Calculated properties

ωB97M-V//ωB97X-D3(BJ) gives the post-reaction complex for the gas-phase ligand metathesis IrCl(CO)3 + AlI3 → IrI(CO)3 + AlClI2 (singlet state) (remark: not checked against measurements) an enthalpy change from the free reactants at 298 K of -127.6 kJ mol⁻¹. PW6B95-D3(BJ)//ωB97X-D3(BJ) predicts that the entrance-channel complex for gas-phase formation of Mo(GeH2Cl)Cl4 from MoCl5 and GeH2 by insertion (doublet spin state) (remark: not checked against measurements) has an enthalpy change from the free reactants at 298 K of -127.3 kJ mol⁻¹. ωB97M-V//ωB97X-D3(BJ) predicts that the reactant complex of the gas-phase protolysis Hf(N(CH3)2)3Cp + CH3OH → Hf(N(CH3)2)2(CH3O)Cp + HN(CH3)2 (singlet state) (remark: not checked against measurements) has an enthalpy change from the free reactants at 298 K of -31.7 kJ mol⁻¹. r²SCAN-D4//ωB97X-D3(BJ) predicts that the reactant complex (RC) for the ligand-exchange reaction TaHF4 + AlH3 → TaH2F3 + AlH2F in the gas phase (singlet state) (remark: not checked against measurements) has an enthalpy change from the free reactants at 298 K of -116.9 kJ mol⁻¹. PW6B95-D3(BJ)//ωB97X-D3(BJ) gives the reactant complex of the gas-phase oxidative addition MoCl4 + H2S → MoH(SH)Cl4 (triplet) (remark: not checked against measurements) an enthalpy change from the free reactants at 298 K of -45.1 kJ mol⁻¹. PW6B95-D3(BJ)//ωB97X-D3(BJ) predicts that the product complex of the gas-phase protolysis Ru(CH3)Cp(CO)2 + HI → Ru(CH3)I(CO)2 + CpH (singlet) (remark: not checked against measurements) has an enthalpy change from the free reactants at 298 K of 6.7 kJ mol⁻¹. r²SCAN-D4//ωB97X-D3(BJ) gives the reactant complex of the gas-phase protolysis MoBr4 + CH3CH(CH3)OH → Mo(CH3CH(CH3)O)Br3 + HBr (triplet) (remark: not checked against measurements) an enthalpy change from the free reactants at 298 K of -68.7 kJ mol⁻¹. PBE0-D3(BJ)//ωB97X-D3(BJ) gives the post-reaction complex for the gas-phase ligand metathesis GaH2(C2H5) + BH3 → GaH3 + BH2CH2CH3 (singlet state) (remark: not checked against measurements) an enthalpy change from the free reactants at 298 K of -161.5 kJ mol⁻¹. ωB97M-V//ωB97X-D3(BJ) predicts that the product complex of the gas-phase ligand exchange TiF4 + GeH4 → TiHF3 + GeH3F (singlet) (remark: not checked against measurements) has an enthalpy change from the free reactants at 298 K of 95.2 kJ mol⁻¹. ωB97M-V//ωB97X-D3(BJ) predicts that the reactant complex of the gas-phase oxidative addition Rh(C2H4)Cp + SiHCl3 → RhH(SiCl3)(C2H4)Cp (singlet state) (remark: not checked against measurements) has an enthalpy change from the free reactants at 298 K of -57.9 kJ mol⁻¹. r²SCAN-D4//ωB97X-D3(BJ) gives the product complex of the gas-phase ligand exchange Ta((CH3)3CN)(N(CH3)2)3 + SiH2Cl2 → Ta((CH3)3CN)(N(CH3)2)2Cl + SiH2ClN(CH3)2 (singlet) (remark: not checked against measurements) an enthalpy change from the free reactants at 298 K of -129.2 kJ mol⁻¹. PBE0-D3(BJ)//ωB97X-D3(BJ) gives the product complex of the gas-phase protolysis Rh(MeCp)(chd) + HI → Rh(chd)I + MeCpH (singlet; MeCpH: 1-methylcyclopentadiene, chd: 1,3-cyclohexadiene) (remark: not checked against measurements) an enthalpy change from the free reactants at 298 K of -54.0 kJ mol⁻¹.